Calculations on NiPdNa₂O₄ [P2/m, #10] (parallel magnetic moments) with mBEEF yield a net magnetic moment μ of 0.25 μ_B/atom. With r2SCAN, we obtain for Sc₂GeTe₄ [I4̄m2, #119] a calculated bandgap energy of 0.47 eV. With HSE06, we obtain for NiSr₂O₄ [I4/mmm, #139] (ferromagnetic (110) planes stacked antiferromagnetically) a net magnetic moment μ of 0.00 μ_B/atom. With HSE06, we obtain for ZnHg₄SeTe₄ [Cm, #8] a calculated direct band gap of 0.276 eV. With GFN1-xTB (tight binding), we obtain for Ga₄P₂AsSb [P3m1, #156] a wavenumber of the lowest-lying optical phonon at the Brillouin zone centre (negative if imaginary) of 31.01 cm^-1. Calculations on TiNiZn5 [P4/mmm] with PBEsol yield an electronic DOS in a window of about ±0.2 eV centered on the Fermi energy of 0.464 states/eV per atom. Calculations on α-KrF2 [I4/mmm] with HSE06+BSE yield a lowest direct exciton binding energy of 4.547 eV and an energy of the first bright exciton of 4.547 eV. With MEAM (force field), we obtain for Pt₃V₂ [Immm, #71] (biaxially strained by -3% in the (100) plane) a volume per atom of 13.6 Å³ per atom. With PET-OMat-S (machine-learned potential), we obtain for Pd3FePt4 [P4/mmm] a C44 of 67.58 GPa, a VRH Poisson's ratio of 0.365, a polycrystalline P-wave velocity of 4.025 km/s, a transverse elastic wave velocity in the polycrystal of 1.855 km/s and a θD from elastic constants of 251.9 K. Calculations on Cd₃Mg₃Se₄Te₂ [P3m1, #156] with HSE06 yield an enthalpy of formation of -0.97 eV atom⁻¹. With PBEsol, we obtain for Zr3Ta5N8 [Amm2] a calculated bandgap energy of 0.00 eV. With MACE-MPA-0 (machine-learned potential), we obtain for BiAuCs₂ [Cmcm, #63] (biaxially strained by +1.5% in the (100) plane) an energy difference ΔE with respect to the unstrained lattice of 1.646 meV per atom and an average in-plane stress (σxx + σyy)/2 (tensile > 0) of 0.368 GPa. With LDA, we obtain for TiNbMn4 [F-43m] an electronic DOS in a window of about ±0.2 eV centered on the Fermi energy of 1.706 states/eV per atom, a DOS spin polarization near EF of -1.33 % and a maximum atom-resolved spin moment of 0.385 Bohr magnetons. Calculations on Ti2CuAl [Pmmm] with PET-OMat-S (machine-learned potential) yield a volume per atom of 15.2 Å³ per atom. Calculations on TiSn₄S₄Se₆ [P3m1, #156] with PET-OMat-S+D3(BJ) (machine-learned potential) yield a C44 of 8.56 GPa and a VRH Poisson's ratio of 0.290. Calculations on NiCo₂Mo [P4/mmm, #123] with r2SCAN yield a volume per atom of 11.4 Å³ per atom.